First-principles data

| compound | space group | system | functional | remark | result |
|---|---|---|---|---|---|
| one Cu atom on a free-standing 1H-MoSe₂ sheet with an isolated Mo vacancy | - | at the top of the penetration barrier | r²SCAN+rVV10 | - | out-of-plane distance from the centre plane of the sheet 0.00 Å; atoms-in-molecules (AIM) charge on Cu 0.51 e; r_min(Cu–Se) 2.44 Å; r_min(Cu–Mo) 2.97 Å; distortion energy of the sheet 0.15 eV |
| water molecule taken up intact or as two OH groups by a loosely packed amorphous InGaZnO₄ network of density 5.53 g/cm³ | - | at a site beside a void where it rests at charge 0 as two hydroxyls, with O bonded to Ga at 1.97 Å, In at 2.15 Å, and O bonded to Ga at 1.93 Å, In at 2.16 Å, Fermi level at the conduction band minimum, against water vapour | HSE06 (relaxed in HSE06) | a learned potential made the glass; not checked against measurements, and a related check on crystals missed; without dispersion; one site in one model | energy required to form the defect in charge state 0 -0.63 eV |
| hydrogenated amorphous silicon carbonitride (a-SiCN:H, 21 at.% H, Si₄₆N₃₂C₂₆H₂₈ cell) | - | reaction Si-H + NH3 → Si-NH2 + H2 of one molecule with one Si-H bond, one typical bond, r(Si–H) = 1.48 Å, CN(attacked Si) = 1 H + 1 N + 2 C, CN(leaving H) = 1 Si | r²SCAN+rVV10 | the glass is a bond-switching model; this glass's gap and easiest reactions may be those of defects | computed band gap at Γ of the host cell before the molecule is added 3.06 eV; computed Γ-point electronic gap of the cell in the initial state (molecule in place, not yet reacted) 3.08 eV; computed Eg (Γ point, TS) 3.10 eV; computed Eg(Γ) of the product cell 3.05 eV |
| gas-phase reaction InCl2Br → InCl2 + Br | - | - | ωB97M-V//PBE0-D3(BJ) | not checked against measurements | BDE at 298 K 304.1 kJ/mol; Gibbs free energy change of the reaction at 298 K and 1 bar 265 kJ/mol; Gibbs free energy change of the reaction at 500 K and 1 bar 237 kJ/mol; Gibbs free energy change of the reaction at 700 K and 1 bar 209 kJ/mol |
| reaction Mo(CH2CHCH2)Cp(CO)2* + O* → Mo(CH2CCH2)Cp(CO)2* + OH* on Mo(111) | - | - | optB88-vdW//rev-vdW-DF2 | the same calculation in rev-vdW-DF2 missed its lab check | transition-state energy relative to the separately adsorbed reactants 0.92 eV |
| the aqueous cleavage of the Si-O bond of SiF3-OB(OH)3⁻ (a cluster model of borosilicate glass) by HF with H3O⁺ | - | 3 further explicit waters, etchant at 1 mol/L, its parts already together, associative path | LC-ωPBE-D3(BJ)/SMD//B3LYP-D4 | this method missed its lab check | Gibbs free energy of the fourth transition state (H transfer) relative to the separated reactants at 25 °C -32.7 kJ/mol; ΔG(separated reactants → adduct Int4) at 25 °C -34.0 kJ/mol; G_rel of the 5th TS (Si-O bond scission, T = 25 °C, referenced to separated reactants) -18.1 kJ/mol; Gibbs free energy of the product complex relative to the separated reactants at 25 °C -35.1 kJ/mol |
| bare (110)-oriented tungsten surface | - | O atom (bonded to 3 W of the surface; one of 2 alike) of reacted O2 (split into 2 × O (on W)), adsorbed at a surface density of 0.88 × 10¹⁴ per cm² | RPBE ΔSCF on r²SCAN+rVV10 geometries | not checked against measurements; other products may be lower | ΔEB(O 1s) relative to O bound to 2 H in H₂O(g), with the adsorbate-free work function φ added to the Fermi-referenced EB -4.63 eV |
| amorphous indium gallium zinc oxide with an atomic ratio of In:Ga:Zn = 3:2:1 | - | In atom (with a share of the trapped electrons; neighbours O at 2.09, 2.12, 2.15 and 2.50 Å; nearest metal In at 2.92 Å; 3.59 Å from the defect) at interstitial H (charge -1; as a hydroxyl; nearest metals Ga at 2.4 Å, In at 2.8 Å, In at 2.9 Å, In at 3.1 Å and Ga at 3.1 Å) | LAK ΔSCF on r²SCAN geometries | not checked against measurements; a learned potential made the glass; metals trap two of the electrons, and in HSE06 such forms are almost never as stable as charge +1; includes a lasting rearrangement of the glass; without the cell's charged background, about 0.2 eV higher per unit of positive charge | In 3d core-level binding energy shift relative to the In average in the defect-free film -0.82 eV |
| amorphous indium gallium zinc oxide with an atomic ratio of In:Ga:Zn = 3:1:1 | - | O atom (bonded to 4 In at 2.15 to 2.55 Å), defect-free, melt-quenched sample 1 | r²SCAN | such values missed their lab check; a learned potential made the glass | ¹⁷O quadrupole coupling constant (C_Q) 2.49 MHz; EFG asymmetry parameter η 0.19 |
| WSi₂ | - | [11̄0]-oriented step edge on the (110) face, C11b structure, unreconstructed, one layer high, from the vicinal (2 2 -1) surface with terraces 15.6 Å wide, third lowest-energy edge termination in PBEsol at midway chemical potentials, whose least coordinated atom is W with 5 neighbours, with 1 fewer Si atom per period than the crystal and its terraces would have | PBEsol | the same calculation in r2SCAN+rVV10 missed its lab check; the unreconstructed terrace may be unstable against steps | step energy per repeat unit at the midpoint of the pure-element chemical potential limits 1865 meV; step energy per unit length at chemical potentials midway between the pure-element limits 411.5 meV/Å; step formation energy per period in the W-rich limit (μ_W of pure W) 1530 meV; step formation energy per period in the Si-rich limit (μ_Si of pure Si) 2200 meV |
| clean Si-Co-Si trilayer-terminated CoSi₂(111) | - | surface Co atom (bonded to 7 Si, and to S of the adsorbate; 0.7 Å below the adsorbate-free surface's top heavy atom) beside reacted COS (split into CO (on Co) and S (on Co and Si)), adsorbed at a surface density of 0.91 × 10¹⁴ per cm² | r²SCAN ΔSCF on r²SCAN+rVV10 geometries | its lab check passed, but had no case like this; other products may be lower | EB(Co 2p3/2) − EB(substrate Co 2p3/2) -0.24 eV; initial-state term of ΔEB(Co 2p3/2) relative to the substrate line -0.15 eV; Co 2p3/2 final-state shift vs. the substrate line -0.09 eV |
| gas-phase reaction S(OEt)2 → SH(OEt) + MeCHO | - | - | ωB97M(2)//PBE0-D3(BJ) | not checked against measurements | enthalpy of reaction at 298 K 17.9 kJ/mol |
| hexagonal La₂O₃ | P3̄m1, trigonal | interstitial Na diffusion, path: the lowest for long-range travel within one plane, charge +1 | PBEsol | not checked against measurements | migration energy barrier 1.69 eV; migration volume (positive if pressure raises the barrier) 17.0 Å³; ∂Em/∂ε_biax in the (001) plane, tensile strain positive 130 meV/%; lowest (signed) strain coefficient of the migration energy among orientations, under uniaxial tension along [100] -2 meV/%; maximum strain derivative of the migration barrier over orientations, uniaxial stress along [100] (tensile strain positive) 40 meV/% |
| surface step Ni(CH₂CHCH₂)* + H* → Ni* + CH₃CHCH₂* on a NiSi(111) surface terminated by both Ni and Si | - | - | harmonic transition-state theory on RPBE//rev-vdW-DF2 | the saddle is only one stage's, and another may be higher; DFT didn't follow the whole path | log10 k_fwd (s⁻¹ per site, unit coverages) at 200 °C 1.5; log10 k_fwd (s⁻¹ per site, unit coverages) at 300 °C 3.7; log10 k_fwd (s⁻¹ per site, unit coverages) at 400 °C 5.2; log10 of the site-normalized backward rate constant in s⁻¹ at unit coverages, 300 °C 4.2 |
| bixbyite In₂O₃ | - | pair made of the F interstitial and the F interstitial, charge -1, spin 1/2, about C1 symmetry, nucleus: O with 4 In at 2.13 to 2.20 Å, 2.67 Å from the atom with the most spin | HSE06 | - | p-projected spin magnetization within the atom's PAW sphere 0.043 electrons |
| reaction Ti(CH3NCH2)(N(CH3)2)* → Ti(N(CH3)2)* + CH3NCH2* on Si/Ti-terminated C54-TiSi2(131) (axes a < b < c) | - | - | rev-vdW-DF2 | the barrier may be too low, as DFT didn't follow the whole path | Ti-N bond length in the transition state (breaking bond) 2.77 Å; abs(ν_imag) at the TS, rigid slab 80 cm^-1; net QTAIM charge on the adsorbate in the transition state -0.38 e; ZPE correction to Ea,fwd -0.05 eV |
| gaseous HCOCl | - | name: formyl chloride | ωB97M-V//ωB97X-D3(BJ) | - | Cl 3p AO contribution to the excess-electron MO (fragmented anion) 44 %; C 2p AO contribution to the excess-electron MO (fragmented anion) 30 %; O 2p AO contribution to the excess-electron MO (fragmented anion) 17 %; excess-electron MO character beyond the occupied free-atom AO shells in the dissociated anion 4 %; ⟨r²⟩^(1/2) of the extra electron's orbital in the dissociated anion 2.2 Å |
| HfAl | Cmcm | jump of one host Al atom into a neighboring Al vacancy, 3.25 Å jump with fractional vector 1, 0, 0 | RPBE | not checked against measurements | migration barrier 1.50 eV |
| Cu | Fm3̄m, cubic | suspended (100)-oriented film, 3.93 nm in thickness,, 22-layer slab | RPBE on rescaled r²SCAN geometries | not checked against measurements | per-atom excess energy E_exc vs. bulk (0 K) 0.046 eV/atom; excess energy normalized by the nominal surface area at 0 K 1.21 J m-2 |
| adsorbed cyclo-CH₂CH₂CH₂CH₂CH₂CH₂CH₂CH₂ on the (0001) surface of ruthenium | - | - | rev-vdW-DF2 | - | change in zero-point energy upon adsorption -0.08 eV; net atoms-in-molecules (AIM) charge of the adsorbate 0.03 e; change in work function due to adsorption of one adsorbate per 1.02 nm² -1.05 eV; highest-frequency harmonic mode of the adsorbate 2957 cm^-1 |
| Mn substituting for Al at the Σ3 (111)[11̄0] symmetric tilt grain boundary in NiAl with the CsCl structure | - | one segregated atom for every 0.57 nm² of boundary | r²SCAN | not checked against measurements | energy change on moving the solute from a substitutional site in bulk NiAl to the most stable segregation site -0.13 eV |
| aqueous cleavage of the Si-B bond of SiH2(OH)-BH3⁻ (a cluster model of boron-doped silicon) by OH⁻ | - | explicit solvation by 3 extra waters, 1 molar etchant, direct channel, not via an adduct | ωB97M-V/SMD//B3LYP-D4 | this method missed its lab check; continuum solvation is poor at so high a charge | reactant-complex free energy at 25 °C, referenced to the free reactants 25.5 kJ/mol; free energy of activation for step 1 (hydrogen transfer) relative to the separate reactants at 25 °C 159.1 kJ/mol; ΔG of the pre-cleavage intermediate measured from the separated reactants at 25 °C 72.7 kJ/mol; Gibbs energy of the second transition state relative to the separated reactants (Si-O forms, Si-B breaks and H transfer, 25 °C) 86.1 kJ/mol; Gibbs free energy of the product complex relative to the separated reactants at 25 °C -99.5 kJ/mol |
| self-trapped hole center in the peroxide configuration (q = +2) in amorphous In-Ga-Zn oxide (1:1:2 cation ratio) | - | localized within a few Å of an O site at the valence band maximum, originally coordinated by three Zn at 1.83, 1.91 and 1.92 Å | r²SCAN | a learned potential made the glass; not checked against measurements, and a related check on crystals missed; one site in one model; the holes would rather be in the valence band | charge-state transition level (2+/0) under the CBM 1.67 eV; charge-state transition level (2+/0) referenced to the VBM -0.31 eV |
| perovskite SrTiO3 | - | (111) film at 0% biaxial strain, space group Cc, pseudocubic axes a ≤ b ≤ c | PBEsol | the same calculation in r2SCAN+rVV10 missed its lab check; functionals disagree on whether it's polar; the cell is polar, so this may be a frozen ferroelectric's response; its symmetry isn't settled; r2SCAN+rVV10 missed a lab check of how strain shifts anatase's soft mode; omits the quantum motion that keeps real SrTiO3 non-polar | soft-mode frequency (E ∥ a) 25 cm^-1; frequency of the b-polarised soft phonon 23 cm^-1; polar soft-mode frequency ωSM along c 23 cm^-1; proportion of the ionic dielectric response along a arising from the soft phonon 0.29; soft-mode dielectric strength normalised to the sum over all polar phonons (E ∥ b) 0.15; fractional soft-mode contribution to ε_ion along c 0.39 |